compound; space group; system; theory; remark; result
monoclinic Sc4Nb6Ge5As; Cm; dopants close together; SG4; -; density of states within about 0.4 eV of the Fermi level 0.544 states/eV per atom
rhombohedral MnO; R-3m; neutral oxygen-site vacancy, biaxially strained by -3.6% in the (0001) plane, supercell of 28 atoms, oxygen-rich; PBEsol; doubtful; formation energy 3.69 eV